Within SCAN, Nb2GaSb3 in P-4m2 (remark: doubtful: it includes the strain energy of another functional's geometry) is found to have a formation energy of -0.32 eV/atom. NaAuBaTe<sub>2</sub> in P2/c, No. 13 was studied in r²SCAN, where its ⟨ε<sub>∞</sub>⟩ equals 5.638 and its zero-frequency electronic refractive index (directional average) equals 2.374.